With r²SCAN, we obtain for NZP-type As3KO12Zr2 an energy of formation of -2.29 eV per atom.